First-principles data

An O atom (bonded to 3 In and 1 Zn; 3.28 Å from the defect) at an O vacancy holding one H (charge +1; as H on metal; the missing O was bonded to 3 In and 1 Zn; nearest metals Zn at 2.0 Å, In at 2.3 Å, In at 2.4 Å, In at 2.8 Å and In at 2.8 Å) in amorphous In-Ga-Zn oxide (In:Ga:Zn = 5:1:6) was studied in r2SCAN meta-GGA (remark: such values missed their lab check; a learned potential made the glass), where its quadrupole coupling C_Q of ¹⁷O equals -1.89 MHz and its field-gradient asymmetry η equals 0.23.

the reaction Mo((CH3)3CN)2(N(CH3)2)2* → Mo(CH3C(CH2)(CH3)N)((CH3)3CN)(N(CH3)2)2* + H* on Mo(321) precovered with 1.8 (CH3)3CN per nm² (1.67 nm² cell) was studied in rev-vdW-DF2 (remark: this method missed its lab check on clean surfaces' barriers), where its energy of the transition state relative to the gas-phase reactant equals -3.11 eV and its energy of the transition state less that on the clean surface, both relative to the gas equals 0.97 eV.

Within HSE06 hybrid DFT, a Si dangling bond (backed by two O and one Si) near the interface of SiO2 on Si0.75Ge0.25(110) strained to Si (1.4 Å into the amorphous SiO2 from interface 1, total charge 0, reaction: Si• + NH3 → Si-NH2 + H) (remark: one path at one site in one model; the bonds that change differ from those named; the released atom ends up bonded, not free; only one step of a longer route, starting from an intermediate; not checked against measurements) is found to have an energy of the transition state relative to the neutral dangling bond alone and NH3 in the gas of 0.57 eV.

An H atom (neighbours Ga at 1.83 Å (which has 5 O), In at 1.84 Å (4 O); nearest O at 2.66 and 2.67 Å) at an O vacancy holding one H (charge +1; as H on metal; the missing O was bonded to 2 In and 1 Ga; nearest metals In at 1.9 Å, Ga at 2.0 Å, In at 2.5 Å, In at 3.4 Å and In at 3.4 Å) in amorphous In-Ga mixed oxide with a molar In-to-Ga ratio of 2:1 was studied in r2SCAN meta-GGA (remark: such values missed their lab check, which had only other elements; a learned potential made the glass), where its quadrupole coupling C_Q of ²H equals 0.056 MHz and its field-gradient asymmetry η equals 0.20.

An H atom (of a hydroxyl; nearest O at 0.973 and 2.11 Å; its O has Zn at 1.98 Å (which has 4 O), In at 2.10 Å (5 O)) at interstitial H (charge +1; as a hydroxyl; nearest metals Zn at 2.4 Å, In at 2.6 Å, In at 2.7 Å, In at 2.8 Å and In at 3.4 Å) in a-InGaZnO (In:Ga:Zn = 3:1:1) was studied in r2SCAN meta-GGA (remark: such values missed their lab check, which had only other elements; a learned potential made the glass), where its quadrupole coupling C_Q of ²H equals 0.273 MHz and its field-gradient asymmetry η equals 0.09.

Within r2SCAN+rVV10//rev-vdW-DF2, the decomposition of surface-bound HCOOH to surface-bound COOH and H on Ru(10-15) with 8.9 coadsorbed CO per nm² (1.35 nm² cell) (remark: not checked against measurements; the layer rearranges into a higher form than its reference, and a lower one may exist; the search may have missed a lower arrangement of the layer) is found to have a reaction energy (each species adsorbed separately) of -0.09 eV.

Ag on Zn's site in zinc-blende ZnSe (F-43m) (net spin 1 μB at charge 0 and 0 μB at charge -1) was studied in DD-r2SCAN + one-dimensional multiphonon theory with HSE06 coupling (remark: from an extrapolated curve; such values missed their lab check badly, and real capture can be far faster), where its direct multiphonon capture cross-section at 300 K (hole capture at charge -1) equals 1.6e-16 cm².

Within DFT (PBEsol), 4-atom Mn cluster on the Ti(0001) surface (remark: the slab's magnetism may be an artefact; the same calculation in r2SCAN+rVV10 missed its lab check; reactions weren't searched for, so a lower one may exist) is found to have an energy of a form that breaks surface bonds, relative to the lowest intact form of -0.50 eV.

Within r2SCAN meta-GGA, N solute atom at the [001] symmetric tilt Σ5 (210) grain boundary in face-centred cubic Au (one solute atom per 0.76 nm²) (remark: only its sign was checked against measurements) is found to have a Rice-Wang change in the work of separation per solute atom (negative if embrittling) (solute at its most stable site on either fracture surface) of -0.65 eV and a change in the work of separation per area (solute at its most stable site on either fracture surface) of -0.14 J/m².

Within transition-state theory on HSE06-D3(BJ)//r2SCAN+rVV10 with a ωB97M-V cluster correction, the reaction O-Ti(C5H5)(NMe2)2* + NH3 → O-Ti(C5H5)(NH2)(NMe2)* + HNMe2 (co-reactant's ligand exchange; following O-H* + TiCp(NMe2)3 → O-Ti(C5H5)(NMe2)2* + HNMe2; the grafted Ti is bonded to one O of the surface) on SiO2(101) (α-cristobalite, 4.9 single silanols/nm²) (1.63 nm² cell) (remark: r2SCAN+rVV10 missed its lab check on barriers; a higher saddle may lie on the way) is found to have a log10 of the rate of crossing the barrier in s⁻¹ (from the gas at 1 Torr, per free site, 100 °C) of -3.7, a log10 of the rate of crossing the barrier in s⁻¹ (from the gas at 1 Torr, per free site, 200 °C) of -2.7, a log10 of the rate of crossing the barrier in s⁻¹ (from the gas at 1 Torr, per free site, 300 °C) of -2.0, a log10 of the rate of crossing the barrier in s⁻¹ (from the gas at 1 Torr, per free site, 400 °C) of -1.5, a log10 of the rate constant of crossing the barrier in s⁻¹ (from the adsorbed state, 100 °C) of -2.4 and a log10 of the rate constant of crossing the barrier in s⁻¹ (from the adsorbed state, 200 °C) of 0.4.

Within HSE06 on r2SCAN geometries, an O atom (bonded to 3 Ga; 2.79 Å from the defect) (the higher in coupling of 2 such) at an O vacancy with two H 3.4 and 5.8 Å away (charge +2; as one H on metal and a hydroxyl; the missing O was bonded to 2 Ga and 1 Zn; the metals nearest to the vacant site are Ga at 1.7 Å, Ga at 2.0 Å, Zn at 2.2 Å, Ga at 3.3 Å and Zn at 3.4 Å) in amorphous Ga-Zn mixed oxide with a molar Ga-to-Zn ratio of 2:1 (remark: such values missed their lab check; a learned potential made the glass; includes a lasting rearrangement of the glass) is found to have a quadrupole coupling C_Q of ¹⁷O of 6.64 MHz.

Within r2SCAN+rVV10, the polar Pca2₁ phase of HfO2 doped with N on 3.12% of anion sites and compensated by vacancies on 1.56% of O sites ((111) film at -2% biaxial strain, Hf32O61N2 cell, uniform polarization reversal through the tetragonal structure) (remark: the tetragonal structure is distorted) is found to have a volume per cation site (at the transition state) of 32.98 Å³ and a theoretical band gap (at the transition state) of 4.10 eV.

Within PBEsol on HSE06 geometries, oxygen on the phosphorus site complexed with nitrogen on the phosphorus site in InP (charge 0, spin 1/2, about Cs symmetry, nucleus: P with 4 In at 2.55 to 2.60 Å, 4.44 Å from the atom with the most spin, mean of 2 alike) is found to have a net spin on the atom (in its Voronoi cell) of 0.018 electrons.

Within DD-RSH-CAM, a lithium interstitial defect in ordered Ga0.5Al0.5Sb (P-4m2, no. 115) (an ordered alloy) (remark: a lower state may be missing; this method missed its lab check) is found to have a highest stable charge of 1 e and a lowest stable charge of 0.00 e.

Within r2SCAN with half a core hole, an O atom (neighbours In at 2.10 Å (which has 5 O), In at 2.15 Å (6 O), In at 2.17 Å (6 O)) in amorphous In-Ga mixed oxide with a molar In-to-Ga ratio of 3:1 (defect-free, quenched sample 7, 1 eV broadening, energy scale calibrated to ZnO's measured peak) (remark: not checked against measurements; a learned potential made the glass) is found to have a peak cross-section of the O K-edge absorption (1st of 2 peaks) of 1.24 Mb and a peak cross-section of the O K-edge absorption (2nd of 2 peaks) of 0.82 Mb.

Within r2SCAN on HSE06 geometries, fluorine on the oxygen site complexed with calcium on the yttrium site in C-type Y2O3 (charge +1, spin 1/2, on the Y site with 6 O at a mean 2.28 Å, about C1 symmetry, nucleus: O with 4 Y at 2.26 to 2.34 Å, 2.86 Å from the atom with the most spin) is found to have a quadrupole coupling eQVzz/h of ¹⁷O of -1.62 MHz and a net spin on the atom (in its Voronoi cell) of 0.077 electrons.

Within r2SCAN meta-GGA, calcium diffusion by exchange with a vacancy in Pd2Si (P-62m, no. 189) (on Pd's site, paired with a vacancy of Pd, rich limits set by the pure elements or spontaneous vacancies, ignoring other compounds) (remark: this method missed its lab check; diffusion in real samples may be far faster) is found to have an activation energy of diffusion with equilibrium vacancies (Pd-rich) of 2.35 eV and an activation energy of diffusion with equilibrium vacancies (Si-rich) of 1.31 eV.

Within PBEsol on r2SCAN+rVV10 geometries, an unsupported (0001) film of hexagonal (P-3m1) La2O3, 6 cation layers thick (indexed on a 3.9 × 3.9 × 6.1 Å cell, 2×2 cell, bare, doped with 1 Hf for La and 1 N for O per 53 Å² cell, dopants in the second cation layer) (remark: not checked against measurements) is found to have a solution energy (taking up monoclinic HfO2 and NH3 and giving off hexagonal La2O3 and H2O) of 3.133 eV per Hf and a change on doping in the vacuum-level step (face near the dopants minus far face) of 0.13 eV.

Within harmonic transition-state theory on r2SCAN+rVV10//rev-vdW-DF2, the reaction SiH2Cl2* → SiH2Cl* + Cl* on Si-terminated NiSi2(111) precovered with 5.2 CH2CHCH2 per nm² (1.15 nm² cell) (remark: the same calculation in rev-vdW-DF2 missed its lab check on clean surfaces' barriers; the layer has a lower arrangement that the search missed; the surface itself rearranges; the layer rearranges into a higher form than its reference, and a lower one may exist; the search may have missed a lower arrangement of the layer; the barrier may be too low, as DFT didn't follow the whole path) is found to have a log10 of the reaction probability per collision from the gas (300 °C, if the layer doesn't block it) of -13.2.

Titanium on the aluminum site complexed with magnesium on the aluminum site in AlN (charge -1, spin 1/2, about Cs symmetry, nucleus: Mg with 4 N at 2.01 to 2.07 Å, part of the defect, 3.0 Å from the atom with the most spin) was studied in PBEsol on HSE06 geometries, where its quadrupole coupling eQVzz/h of ²⁵Mg equals 6.17 MHz and its net spin on the atom (in its Voronoi cell) equals 0.006 electrons.

B/NiSi(010) (Ni–Si-terminated surface) (axes b < a < c, 1.7 B atoms/nm², most stable site) was studied in rev-vdW-DF2, where its largest displacement of a host atom equals 0.26 Å and its strain energy of the host lattice equals 0.22 eV.

Hf substituting for In near the a-HfO2/a-In2O3 interface (3.0 Å into the amorphous In2O3 from interface 1, at a site bonded to 6 O) was studied in HSE06 hybrid DFT (remark: one site in one model), where its net spin moment (charge state +2) equals 1 μB, its length of the Hf atom's shortest bond, to O (charge state +2) equals 1.998 Å, its intrinsic atomic orbital (IAO) charge of the Hf atom (charge state +2) equals 1.60 e and its largest Hirshfeld spin of one atom, on O (charge state +2) equals 0.80 μB.

Randomly distributed Al vacancies in PtAl2 (Fm-3m, no. 225) (5.8 per 100 lattice sites, or 9% of the Al sites) was studied in r2SCAN on PBEsol geometries (remark: the lattice partly rebuilt itself on relaxing; a cell changed shape, which a film might not allow), where its rough share of the projected density of states at the Fermi level (on Al) equals 27 % and its rough share of the projected density of states at the Fermi level (on Pt) equals 73 %.

the binding of C6H6O3 to aqueous [TaO(OH)4(H2O)]⁻, giving [TaO(C6H5O3)(OH)3]⁻ with release of 2 H2O (ligand, in any protonation state: maltolate) was studied in PBE0-D3(BJ)/SMD//B3LYP-D4 with 12 explicit outer waters (remark: not checked against measurements, and ωB97M-V/SMD's mean absolute error on binding constants is 2.5 log units), where its log10 of the equilibrium constant at 25 °C equals 9.7.

Within PBEsol ΔSCF on r2SCAN+rVV10 geometries, an F atom (bonded to C, and to Si of the surface) of intact adsorbed CF4 on clean β-Si3N4(0001) surface (coverage 0.67 per nm²) (remark: its lab check passed, but had no case like this; the surface is metastable, as it has a lower form; at best metastable, as a reacted form is lower) is found to have a core-level F 1s binding energy (from the vacuum level of the adsorbate-free surface, calibrated to one measured line) of 694.96 eV.

a near-interface C_Si defect in Al2O3/4H-SiC(0001) (1.0 Å into the 4H-SiC from interface 1, the Si face, (0001), of 4H-SiC against Al2O3, at a site bonded to 3 C + 1 O) was studied in HISS (remark: one site in one model; includes a wider rearrangement of the stack; the same calculation in HSE06 missed its lab check), where its effective correlation energy U (charge +1) equals -0.42 eV and its effective correlation energy U (charge 0) equals 3.98 eV.

Within r2SCAN meta-GGA, Ta on Si's site at the C core of the basal 90° Shockley partial in SiC (P63mc) (4H polytype, Burgers vector 1/3⟨1-100⟩, line along ⟨11-20⟩, glide plane (0001), core structure: glide set, with the single-period reconstruction, one defect per 12.3 Å of line) is found to have a distance from Ta to its nearest atom (at the core, charge 0) of 1.93 Å, a Löwdin charge of Ta (at the core, charge 0) of 1.20 e, a Hirshfeld moment of Ta (at the core, charge 0) of 0.06 μB, a distance of its best site from the core's centre (charge 0) of 1.5 Å and an excess Voronoi volume of its best site in the clean core (charge 0) of 2.1 %.

Within r2SCAN molecular dynamics, one impact of a neutral 25 eV Ne atom on monolayer graphene in vacuum (incident along the normal, aimed at a point 0.1 Å from the highest C atom, on a line that passes 0.10 Å from C at the top and 1.36 Å from C at the top, slab at 0 K, depths below the host's highest atom, negative above it) (remark: one trajectory, not a mean) is found to have a gain in potential energy (at 51.8 fs) of 12.31 eV and a gain in potential energy (at 92 fs) of 11.02 eV.

the reaction 5 TiCpCl3(g) + 3 SiCl4(g) + 16 H2(g) → Ti5Si3(s) + 5 CpH(g) + 27 HCl(g) was studied in rev-vdW-DF2 (remark: this method missed its lab check, putting depositions too far uphill), where its electronic reaction energy equals 26.93 eV, its reaction free energy with each gas at 1 bar (200 °C) equals 20.83 eV, its reaction free energy with each gas at 1 bar (300 °C) equals 19.52 eV and its reaction free energy with each gas at 1 bar (400 °C) equals 18.24 eV.

the gas-phase proton-transfer reaction GeCl3OCH3 + CH3OH → GeCl2(OCH3)2 + HCl was studied in transition-state theory with Eckart tunneling on r2SCAN-D4//ωB97X-D3(BJ) (remark: the same calculation in ωB97M-V missed its lab check on rates), where its log10 of the rate constant in cm³ molecule⁻¹ s⁻¹ (100 °C, high-pressure limit) equals -22.0, its log10 of the rate constant in cm³ molecule⁻¹ s⁻¹ (200 °C, high-pressure limit) equals -20.6, its log10 of the rate constant in cm³ molecule⁻¹ s⁻¹ (300 °C, high-pressure limit) equals -19.6 and its log10 of the rate constant in cm³ molecule⁻¹ s⁻¹ (400 °C, high-pressure limit) equals -18.9.

copper substituted for silicon at the coincidence interface joining the silicon-terminated (111) faces of CoSi2 and 3C-SiC (substituting for Si 2.3 Å from the interface plane, one solute atom per 1.10 nm², matched at 9:13 surface cells, rotated by 13.9°, SiC strained by 1.5% and 1.5%) was studied in r2SCAN meta-GGA (remark: not checked against measurements; an idealized interface, with no sites tried inside the SiC), where its segregation energy from a substitutional site in bulk CoSi2 (negative if bound) equals -0.41 eV.

A Cl atom (bonded to Hf; accepting 2 H bonds from O) of intact adsorbed HfCl4 on hydroxylated monoclinic HfO2(-111), with 2.3 terminal OH, 2.3 bridging OH and 2.3 H2O per nm² (coverage 0.76 per nm²) was studied in HSE06 ΔSCF on r2SCAN+rVV10 geometries (remark: not checked against measurements; a bond of the surface opens), where its core-level Cl 2p3/2 binding-energy shift (relative to Cl bonded to Hf in gaseous HfCl4) equals -2.55 eV.